First-principles data

rev-vdW-DF2 gives B substituting for one Nb atom at a depth of 3.3 Å in Si-terminated NbSi2(10-12) (B moves off-site on relaxation) (remark: this method missed its lab check on pure metals; metastable, as the impurity lies lower away from the site; reference state: metastable, as the impurity lies lower away from the site) an energy change on moving the impurity to this site from an equivalent site 4.1 Å below the surface of -0.94 eV.